We ran PBE0-D3(BJ)//ωB97X-D3(BJ) on gas-phase silyl group transfer between IrCl(CO)3 and SiHCl3 producing Ir(SiCl3)(CO)3 and HCl (remark: not checked against measurements) and found that its enthalpy of the singlet transition state for step 1 of 2 relative to the separated reactants at 298 K is 33.6 kJ mol⁻¹.